First-principles data

[DFT-r2SCAN] amorphous InGaZnO4 (cooled at 270 K/ps), O atom (bonded to 1 In, 2 Ga and 1 Zn; 2.77 Å from the defect) at an O vacancy holding one H (charge -1; as H on metal; the missing O was bonded to 1 In, 1 Ga and 2 Zn; nearest metals Zn at 1.7 Å, Zn at 1.8 Å, Ga at 1.8 Å, In at 2.6 Å and Zn at 3.3 Å) (remark: such values missed their lab check; a learned potential made the glass; it may ionize in a larger cell; metals trap two of the electrons, and in HSE06 such forms are almost never as stable as charge +1): electric quadrupole coupling constant C_Q of the O-17 nucleus = -3.28 MHz, EFG asymmetry parameter η = 0.48